HSE run on AuAsTe in C2/m, (001) surface, 19.7 Å film finished: computed electronic band gap = 0.00 eV
N12 run on AlGaPZr6 in P-6 finished: DOS near EF (about ±0.4 eV) = 0.978 states/eV per atom, alloy formation enthalpy from the P-62m parent compounds Zr6Al2P and Zr6Ga2P = 0.488 meV/atom
HSE run on AlGa2InP4 in Pm, mercury-for-indium substitution, 1/4 substitution finished: computed largest spacing between adjacent energy levels near the Fermi level = 1.679 eV, computed energy of the lowest unoccupied state relative to the highest occupied state = 0.000 eV
r²SCAN run on Hf4Ti4C5 in R3m finished: E_form = -0.88 eV/atom
r²SCAN run on NiSn in P63/mmc, (11-20) slab, 13.7 Å thin film finished: DOS near EF (about ±0.2 eV) = 0.538 states/eV per atom
GGA-PBEsol run on InSbSn in P3m1 finished: DOS near EF (about ±0.4 eV) = 0.418 states/eV per atom
r²SCAN run on Ge4IrPt in I41/amd finished: unit-cell edge length a = 5.952 Å, lattice parameter c = 11.91 Å, ρ = 10.67 g/cm3, average nearest-neighbor distance ⟨dNN⟩ = 2.566 Å, smallest interatomic separation = 2.560 Å
r²SCAN run on BaO8Sr3 in Immm finished: electron effective mass = 0.61 m0
SevenNet-l3i5 (machine-learned potential) run on ilmenite-type ZnSnO3 in R-3, (10-11) surface, 17.5 Å film finished: E_surf = 1.48 J/m2
mBEEF run on Al3PdSi2Y3 in P-62m, (10-10) slab, 11.8 Å thin film finished: DOS near EF (about ±0.2 eV) = 0.255 states/eV per atom
optB88-vdW run on GaIn2Mg5 in I4/mmm, (100) slab, 8.9 Å thin film (remark: doubtful) finished: DOS near EF (about ±0.2 eV) = 0.418 states/eV per atom
LDA run on BiSb2As5Te6 in Pm (remark: doubtful: it relaxed to a cell whose proportions differ from the given one's by over 8%) finished: E_form = -0.03 eV/atom
SOGGA run on Al2Cd9O24Zn13 in P31m, pair arrangement: intermediate (remark: doubtful: the moment doesn't fit the electron count, so bands are partly filled on this k-mesh) finished: total magnetization of the cell = 0.863 μ_B, maximum site-projected spin moment = 0.026 μ_B
HSE06+D3 run on Sb4SeTe5 in Cm finished: computed largest spacing between adjacent energy levels near the Fermi level = 0.472 eV, computed energy of the lowest unoccupied state relative to the highest occupied state = 0.472 eV
PET-OMAD-S (machine-learned potential) run on C2N3NbZr4 in R3m finished: G_VRH = 143.6 GPa, E_VRH = 359.1 GPa, elastic constant C11 = 421.6 GPa, elastic constant C12 = 131.9 GPa, elastic constant C13 = 166.4 GPa, elastic constant C33 = 384.7 GPa
GGA-PBEsol run on ZrCoBC, (100) film, about 10 Å thick (on the ordered crystal's own axes), with Mn for the outermost Co finished: magnetization M = 0.23 μ_B/atom